Calculated properties

| Formula | Symmetry | Case | Theory | V/N [Å3/atom] |
|---|---|---|---|---|
| tetragonal Co2Si3 | P-4c2 | - | LDA | 11.6 |
| orthorhombic CoLa3 | Pnma | - | r²SCAN | 29.9 |
| Ru2Ir3Be4Si | R-3m | - | r²SCAN | 11.1 |
| triclinic Mo2RuSe4 | P-1 | ISPIN = 1 | r²SCAN | 21.8 |
| layered double perovskite MnCs4Sb2Cl12 | - | - | r²SCAN+U+rVV10 | 30.7 |
| K4CdZnS4 | I-4 | - | r²SCAN+rVV10 | 25.8 |
| triclinic TiFe2CuO6 | P1 | - | r²SCAN+U | 10.3 |
| LiMnVO5 | C2 | - | r²SCAN+U | 12.1 |